DFT results

| formula | symmetry | system | method | mobility of electrons at 300 K by AMSET along the second-best axis [cm²/(V s)] | share of polar phonons in the pure crystal's scattering of electrons at 300 K [%] | rate at which polar phonons scatter electrons in the pure crystal at 300 K [per ps] | mobility with 10¹⁹ electrons per cm³ at 300 K by AMSET [cm²/(V s)] | conductivity with 10¹⁹ electrons per cm³ at 300 K by AMSET [S/cm] | peak power factor with electrons at 300 K by AMSET along the best axis [μW/(cm K²)] |
|---|---|---|---|---|---|---|---|---|---|
| AlNa3As2 | No. 72 | temperature: 300, carriers: electrons, doping: 19 | r2SCAN meta-GGA | 133 | 100 | 71.9 | 280 | 449 | 20.5 |
| CuAu-ordered Ga0.5Al0.5N | - | temperature: 300, carriers: electrons, doping: 19 | r2SCAN meta-GGA | 1177 | 79 | 4.7 | 220 | 353 | 7.4 |